## Fe4B6O12S (Cm)
r2SCAN+U results
formation energy per atom: -2.21 eV per atom

## UAu2In (Fm-3m)
r2SCAN results
g(E_F): 0.58 per eV per atom

## intermetallic CaNi2Ir3 (P6/mmm)
r2SCAN results
wavelength of the reflectance dip: 600 nm
reflectance at the dip: 64 %

## CdAl2Se2S2 (C2)
r2SCAN results
principal EFG component V_zz at the Cd site: 4.14 ×10²¹ V/m²
η_Q(Cd): 0.69
principal EFG component V_zz at the Se site: -13.2 ×10²¹ V/m²
η_Q(Se): 0.38
principal EFG component V_zz at the S site: -7.47 ×10²¹ V/m²
η_Q(S): 0.28